Ruddlesden-Popper phase Sr3Ti2O7, (001) thin film, +0.5% in-plane biaxial strain, I4/mmm, ideal Ruddlesden-Popper setting with a ≤ b by LDA (remark: the same calculation in r2SCAN+rVV10 missed its lab check; r2SCAN+rVV10 missed a lab check of how strain shifts anatase's soft mode) → a-axis soft-mode frequency 88 cm^-1, soft-mode frequency ω_s in the b direction 88 cm^-1, frequency of the c-polarised soft phonon 201 cm^-1, ratio of the soft-mode dielectric strength to the ionic permittivity along a 0.31, soft-mode fraction of the ionic dielectric constant along b 0.31, fractional soft-mode contribution to ε_ion along c 0.31
Cu/B/Cu sandwich with fcc (111) leads and an B coverage of 3 atoms/nm², lower layer first, close-packed directions parallel, aligned electrodes by PBEsol + Landauer transport (remark: the same calculation in r2SCAN missed its lab check on sharp joins of pure metals; an idealized interface) → specific resistance 0.195 fΩ m², R̄ 17.8 %, Landauer conductance divided by cross-sectional area 0.9160 ×10¹⁵ S/m²
glassy Ga2O3, Ga atom (bonded to 4 O at 1.85 to 1.88 Å) (the lower in coupling of 2 such), pristine structure from quench run 4 by r2SCAN (remark: such values missed their lab check; a learned potential made the glass) → NQCC C_Q for Ga-71 20.4 MHz, EFG asymmetry parameter η 0.81
gaseous Ti(OiPr)3, name: triisopropoxotitanium by B2GP-PLYP-D3(BJ)//ωB97X-D3(BJ) (remark: not checked against measurements) → vertical ionization potential 6.36 eV, adiabatic ionization energy 6.08 eV, EA_adiab 0.01 eV, vertical detachment energy (VDE) of the anion 0.16 eV